Simulation summary

compound; system; functional; remark; ⁷¹Ga QCC (C_Q) [MHz]; η (EFG)
InGaZnO4 with an amorphous structure; "Ga atom (neighbours O at 1.85, 1.93, 1.93, 1.96 and 2.09 Å; nearest metal Zn at 3.04 Å; 2.68 Å from the defect) at interstitial H (charge +1; as a hydroxyl; nearest metals In at 2.5 Å, Ga at 2.6 Å, Ga at 2.7 Å, Zn at 2.7 Å and In at 3.0 Å)"; HSE06 on r²SCAN geometries; "such values missed their lab check; a learned potential made the glass"; 18.0; 0.35